Simulation summary

clean Si(111)-2×2 with adatoms, reaction AsH3(g) → AsH2* + H* (dissociative adsorption; AsH2 goes to the Si adatom and H to the Si rest atom) at an adatom and the nearest rest atom (bare Si and bare Si), 1.54 nm² cell | RPBE//r2SCAN+rVV10 (remark: not checked against measurements) | adsorption energy before reaction (negative if bound) -0.01 eV | reaction energy (from the separated reactants to the product) -1.68 eV
gaseous Cu2(C8H18Si2)2(C2O4) (C8H18Si2 has SMILES C[Si](C)(C)C#C[Si](C)(C)C, C2O4 has SMILES O=C([O-])C(=O)[O-]), from the crystal with space group C2/c, 2 formula units per primitive cell | rev-vdW-DF2 | dipole moment 0.00 D | mean Cu-O bond length 1.986 Å | mean Cu-C bond length 1.950 Å
alpha-quartz SiO2 (P3221), As on Si's site next to a vacancy of O, net spin 1 μB at charge 0 and 0 μB at charge -1 | DD-r2SCAN | transition level above valence band (0/-1) 7.35 eV | transition level below conduction band (0/-1) 3.23 eV
gas-phase reaction Sn(tBu)(NMe2)3 + H2O → Sn(tBu)(NMe2)2(OH) + HNMe2 | transition-state theory on CCSD(T)//PBE0-D3(BJ) (remark: not checked against measurements; the reactants first form a complex; the barrier from the reactants' complex may be much higher) | log10 of the rate per molecule in s⁻¹ under 100 Pa of the co-reactant (200 °C) 1.6 | log10 of the rate per molecule in s⁻¹ under 100 Pa of the co-reactant (300 °C) 1.7 | log10 of the rate per molecule in s⁻¹ under 100 Pa of the co-reactant (400 °C) 1.8
gaseous Mg(NMe2), name: (dimethylamido)magnesium | ωB97X-D3(BJ) | Mg-N distance 1.915 Å
a-Si3N4 with an areal density of 4.3 per nm² for NH2 and 4.3 per nm² for NH, bis(2,4-dimethylpentadienyl)ruthenium adsorbed on a full inhibitor layer of acetic acid (bound by AcOH + NH2* → C2H3O2* + NH3; 4.3 per nm²), in-plane cell area 1.16 nm² | transition-state theory on r2SCAN+rVV10 (remark: not checked against measurements; one patch of a glass that a learned potential made; the slab has a lower form; with estimated vibrations) | Arrhenius activation energy of molecular desorption (250 °C) 0.70 eV | log10 of the prefactor of molecular desorption in s⁻¹ (250 °C) 18.9 | log10 of the rate constant of molecular desorption in s⁻¹ (150 °C) 10.6 | log10 of the rate constant of molecular desorption in s⁻¹ (250 °C) 12.2
barium-doped TiO2 anatase with interstitial hydrogen (1 Ba in place of Ti and 2 H_int in 16 formula units), most favorable arrangement found, C2 symmetry, no external stress, a ≤ b in the ideal anatase frame | PBEsol on r2SCAN+rVV10 geometries (remark: not checked against measurements) | mean Born effective charge of O along a -3.02 e | mean Born effective charge of O along b -3.02 e | mean Born effective charge of O along c -2.70 e | mean Born effective charge of H along a 0.53 e | mean Born effective charge of H along b 0.53 e | mean Born effective charge of H along c 0.36 e
gaseous HfF(NH3)⁺, singlet, cation of: amminefluorohafnium | B2GP-PLYP-D3(BJ)//ωB97X-D3(BJ) | electronic energy of the triplet relative to the singlet 0.24 eV
single-layer Ga2S3 with an α-In2Se3-type structure, at +2% biaxial strain, in a form that is polar, but stacked as AbBaC, on the polar form's lattice | r²SCAN (remark: not checked against measurements) | energy relative to the polar form 3.57 meV per 5-atom cell
amorphous-phase InGaZnO4, Ga atom (bonded to 4 O; 3.91 Å from the defect) at an O vacancy holding one H (charge -1; as H on metal; the missing O was bonded to 3 In and 1 Ga; nearest metals Ga at 1.5 Å, Zn at 1.9 Å, Ga at 2.2 Å, Zn at 3.2 Å and Ga at 3.3 Å) | HSE06 on r2SCAN geometries (remark: such values missed their lab check; a learned potential made the glass; metals trap two of the electrons, and in HSE06 such forms are almost never as stable as charge +1) | quadrupole coupling C_Q of ⁷¹Ga 22.5 MHz
amorphous In-Ga-Zn oxide (In:Ga:Zn = 3:2:1), In atom (with a share of the trapped electrons; neighbours O at 2.11, 2.12, 2.23 and 2.63 Å; nearest metal In at 2.86 Å; 2.5 Å from the defect) at an O vacancy holding one H (charge -1; as H on metal; the missing O was bonded to 2 In and 1 Zn; nearest metals In at 2.0 Å, Zn at 2.3 Å, In at 2.5 Å, Ga at 2.8 Å and Ga at 3.4 Å) | LAK ΔSCF on r2SCAN geometries (remark: not checked against measurements; a learned potential made the glass; it may ionize in a larger cell; metals trap two of the electrons, and in HSE06 such forms are almost never as stable as charge +1; without the cell's charged background, about 0.2 eV higher per unit of positive charge) | core-level In 3d binding-energy shift (relative to its element's mean in the defect-free film) -0.66 eV
amorphous multicomponent oxide with In, Ga and Zn cations in a mole ratio of 2:1:1, In atom (with a share of the trapped electrons; neighbours O at 2.09, 2.26 and 2.32 Å; nearest metal Zn at 2.60 Å; 3.84 Å from the defect) at interstitial H (charge -1; as a hydroxyl; nearest metals Ga at 2.4 Å, Zn at 2.5 Å, In at 2.6 Å, Zn at 2.7 Å and Ga at 3.1 Å) | r2SCAN ΔSCF (remark: not checked against measurements; a learned potential made the glass; metals trap two of the electrons, and in HSE06 such forms are almost never as stable as charge +1; includes a lasting rearrangement of the glass; without the cell's charged background, about 0.2 eV higher per unit of positive charge) | core-level In 3d binding-energy shift (relative to its element's mean in the defect-free film) 0.00 eV
reaction IrCp(CO)2* + O* → Ir(CO)2* + cyclo[CH(O)CHCHCHCH]* on Ir(111) | rev-vdW-DF2 (remark: this method missed its lab check; the saddle is only one stage's, and another may be higher; DFT didn't follow the whole path) | activation barrier from the separately adsorbed reactants 1.47 eV
2H-MoS2 (P6_3/mmc, #194), H_i–N_S pair, 2H polytype, at the measured lattice, charge 0, atom: S with 3 Mo at 2.40 to 2.42 Å, 3.2 Å from the defect | PBEsol ΔSCF on r2SCAN geometries (remark: such values missed their lab check, which had only other elements) | core-level S 2p binding-energy shift (relative to the perfect crystal) -0.05 eV
gas-phase dissociative ionization e⁻ + Zr(vinyl)Cl3 → Zr(vinyl)Cl2⁺ + Cl + 2 e⁻ | PBE0-D3(BJ)//ωB97X-D3(BJ) (remark: not checked against measurements) | thermochemical threshold energy at 0 K 11.87 eV
Zr5AlSb3 (P6_3/mcm, #193), DFT-r2SCAN optimised crystal structure | PBEsol | mean Fermi velocity 3.07 ×10⁵ m/s
Pca2_1 ZrO2:(Al,Ga) with 3.12% Al and 3.12% Ga on the cation sublattice and 1.56% charge-compensating V_O on the O sublattice, fully relaxed, one Zr30AlGaO63 special quasirandom structure (SQS), single-domain, x_1 along the long axis and x_3 along P, with P referenced to fluorite | PBEsol (remark: not checked against measurements; functionals disagree widely) | piezoelectric constant d33 -3.0 pm/V | piezoelectric constant d33,f of a clamped film (along c) -5.41 pm/V
interstitial Ca solute atom in hydrogen-containing amorphous silicon nitride (SiN:H, 20% H), defect charge +2, E_F at mid-gap, mean over cells (lowest-energy site in each) | r²SCAN (remark: not checked against measurements; the glass is a bond-switching model; the guest binds to a flaw of the glass in some cells) | solution energy (against bulk Ca) -1.45 eV | solution energy (against a free Ca atom) -3.55 eV
Ruddlesden-Popper Sr3Ti2O7 supercell (2 f.u.) containing 1 La and 1 Na on the Sr sublattice, lowest arrangement found, stress-free, space group P1, the ideal Ruddlesden-Popper cell's axes a ≤ b, single domain at 0 K and fixed strain | LDA (remark: the same calculation in r2SCAN+rVV10 missed its lab check; the cell is polar, so this may be a frozen ferroelectric's response) | permittivity between fields of ±1 MV/cm (along a) 96.4 | polarization induced by 1 MV/cm (along a, in the stiffer sense) 8.03 μC/cm² | energy density stored at 1 MV/cm (along a, in the stiffer sense) 3.90 J/cm³ | polarization induced by 1 MV/cm (along a, in the softer sense) 8.88 μC/cm² | energy density stored at 1 MV/cm (along a, in the softer sense) 4.48 J/cm³
V_O + H near the interface of a-Al2O3 on a-InGa3Zn2O8, z = 5.2 Å into amorphous Al2O3, with z = 0 at interface 1 | HSE06 (remark: one site in one model; a metastable level; the passivant doesn't stay bonded at the defect; this method missed its lab check) | transition level above valence band of amorphous InGa3Zn2O8 (+2/+1) 1.13 eV
molecular H2 at an interstitial site in a-In-Zn-O (In:Zn atomic ratio 5:1), mean across sites adjacent to voids | HSE06 (remark: a learned potential made the glass; not checked against measurements) | lowest single-hop barrier (charge 0, from H2 to one H on metal and a hydroxyl) 0.71 eV | lowest single-hop barrier (charge 0, H2 moves to another place) 0.86 eV
reaction N(CH3)2* + NH3* → HN(CH3)2* + NH2* on Mo/N-terminated β-Mo2N(001) | harmonic transition-state theory on rev-vdW-DF2 (remark: this method missed its lab check on barriers) | log10 of the backward rate constant in s⁻¹ (300 °C, per site at unit coverages) 11.1
hydroxylated α-Al2O3(0001), with 15.3 bridging OH per nm², band of the symmetric Al-O stretch of O bonded to two Al and Hf (mixed with the Hf-O stretch of O bonded to two Al and Hf; skeletal bend at Al bonded to six O; one mode per cell) at the reacting site after the step O-H* + Hf(OMe)4 → O-Hf(OMe)3* + MeOH, 1.4 nm² cell | rev-vdW-DF2 (remark: the product may have lower forms) | mean length of the stretching bonds 1.808 Å
wet-chemical Ge-Si bond oxidation in SiGe (Ge(SiH3)(OH)2-SiH3 cluster) by aqueous H2O2 containing HF, 3 more explicit waters, c(etchant) = 1 mol/L, etchant preassembled, oxidation in multiple steps | ωB97M-V/C-PCM//B3LYP-D4 (remark: this method missed its lab check; the change with temperature is unreliable; ωB97M-V's barriers for Ge and SiGe are far above those from measured etch rates) | log10 of the Eyring rate per bond in s⁻¹ (80 °C, 1 mol/L of preassociated etchant) 2.0